Computed values

When trigonal NbVBr₆ in P3̄1m, no. 162 is calculated with DFT-LDA, the total magnetic moment per atom is 0.2 μ_B/atom.
We ran r²SCAN on monoclinic Cs₂Cu₂CrTe₄ in C2/m, no. 12 and found that its total magnetic moment per atom is 0.3 μ_B/atom.
When cubic RhNi₇ in Fm3̄m, no. 225 (-2.4% biaxial strain in the (001) plane, other dimensions held) is calculated with r²SCAN, the total magnetic moment per atom is 0.7 μ_B/atom.
When MnNbZn4 in F-43m is calculated with TASK, the total magnetic moment per atom is 0.1 μ_B/atom.
We ran r²SCAN on cubic WCo in Pm3̄m, no. 221 (remark: not the ground state) and found that its total magnetic moment per atom is 1.2 μ_B/atom.
When orthorhombic Fe₅Pt₄Ni in Pmmm, no. 47 is calculated with DFT-LDA, the total magnetic moment per atom is 1.6 μ_B/atom.
We ran DFT-LDA on MnCd2Bi3S6 in C2/m (remark: not the ground state) and found that its total magnetic moment per atom is 0.2 μ_B/atom.
When tetragonal NaNiTl₂F₆ in I4/mmm, no. 139 (on the lattice of NaPdTl2F6) is calculated with GGA-PBEsol, the total magnetic moment per atom is 0.1 μ_B/atom.
We ran optPBE-vdW on KRuO3 in P21/c (+1% biaxial strain in the (001) plane, other dimensions held) and found that its total magnetic moment per atom is 0.2 μ_B/atom.
When orthorhombic Co₃Pt₂PdNi₂ in Pmmm, no. 47 (+2.4% uniaxial strain along [001]) is calculated with GGA-PBEsol, the total magnetic moment per atom is 1.0 μ_B/atom.
When monoclinic NiRh₇Pd₂ in C2, no. 5 (+0.8% biaxial strain in the (001) plane) is calculated with HSE, the total magnetic moment per atom is 1.2 μ_B/atom.
When TaNbCo4Al2 in P4/mmm is calculated with OFR2, the total magnetic moment per atom is 0.5 μ_B/atom.
When orthorhombic CaFeOS in Cmc2₁, no. 36 is calculated with r²SCAN, the total magnetic moment per atom is 0.0 μ_B/atom.
We ran GGA-PBEsol on monoclinic Mn₂Fe₃Co₂Pt in C2/m, no. 12 (+3.6% uniaxial strain along [001]) and found that its total magnetic moment per atom is 2.2 μ_B/atom.
We ran HSE12 on tetragonal Mn₆C₂O in P4₂/mnm, no. 136 and found that its total magnetic moment per atom is 2.4 μ_B/atom.
We ran GGA-PBEsol on trigonal Fe₂Si in P3̄m1, no. 164 (spins ferromagnetic) and found that its total magnetic moment per atom is 0.7 μ_B/atom.